Simulation summary

[DFT (PBE)] In3 N7 Sc4 [R3m]: E − E(R-3m order, 29% unlike pairs) = -0.553 meV atom⁻¹
[SCAN] Pb7 S4 Se3 [R3m] (remark: doubtful: it includes the strain energy of another functional's geometry): E − E(R-3m order, 29% unlike pairs) = -0.068 meV atom⁻¹